Q: What does PBE0@PBE give for Mg4GeSiO8 in P3m1 (+2.25% biaxial strain in the (10-10) plane)?
A: The computed band gap E_g is 6.32 eV.